formula; space group; case; theory; result
GeSi2O6; C222; -; HSEsol; calculated smallest direct gap 6.372 eV
Ga16Rh3Eu4; P4/mmm; -; PBE+U; volume 19.6 Å³/atom
Zn4CdMg3O8; Pm; -; PBE; volume 12.8 Å³/atom
Sb2Te3; -; nanosheet, +1% in-plane biaxial strain; r²SCAN; "energy relative to the unstrained cell 1.244 meV/atom; mean in-plane stress, positive in tension 0.807 N/m"